Computed values

A Li dopant on a Mg site in SrCa3Mg (space group Pm-3m) (site fraction 1/6) was studied in r2SCAN+rVV10, where its substitution energy equals 0.25 eV.
A Ga dopant on a Zn site (site 2 of 2) in Cs2Zn3S4 (space group Ibam) (site fraction 1/12) was studied in PET-OMat-S+D3(BJ) (machine-learned potential), where its substitution energy equals 0.52 eV.
A Sn dopant on a Ni site in Ti2Ni (space group Fd-3m) (site fraction 1/8) was studied in r2SCAN+rVV10, where its substitution energy equals 0.32 eV.
A Cd dopant on an Al site (next to 6 Ag, 7 Al and 1 Y) in YAg5Al7 (space group C2) (site fraction 1/14) was studied in PET-OMAD-S (machine-learned potential), where its substitution energy equals 0.12 eV.
Within PET-OMat-S (machine-learned potential), an Ag dopant on an Au site (14-fold site) in LaScAu4In2 (space group R-3m) (site fraction 1/16) is found to have a substitution energy of 0.55 eV.
An Ag dopant on a Cd site in CdSnAsSb (space group Cc) (site fraction 1/8) was studied in TM (remark: doubtful: it includes the strain energy of another functional's geometry), where its substitution energy equals 0.85 eV.
Within DFT (LDA), a P dopant on a Te site (site 3 of 3) in Zr5Te6 (space group P-3m1) (site fraction 1/18) (remark: doubtful: it includes the strain energy of another functional's geometry) is found to have a substitution energy of -0.07 eV.
Within r2SCAN+SOC, Ge substituting for Al in Sr3Pt4Al4 (space group I-42m) (1 in 12) (remark: doubtful: it includes the strain energy of another functional's geometry) is found to have a substitution energy of 0.30 eV.
Within WC, a Ta dopant on a Ti site in Ruddlesden-Popper strontium orthotitanate (site fraction 1/9) (remark: doubtful: it includes the strain energy of another functional's geometry) is found to have a substitution energy of 0.81 eV.
Ru substituting for Si in Ba3SiO5 (space group I4/mcm) (1 in 4) was studied in mBEEF (remark: doubtful: it includes the strain energy of another functional's geometry), where its substitution energy equals 8.21 eV.
Within PET-OMat-S (machine-learned potential), Zn substituting for Al (next to 3 Cu and 3 Pt) in Pt2NiCuAl6 (space group P3m1) (1 in 24) is found to have a substitution energy of 0.50 eV.
A W dopant on a Mo site in Ta2Mo (space group P4/nmm) (site fraction 1/8) was studied in DFT (r2SCAN), where its substitution energy equals 0.11 eV.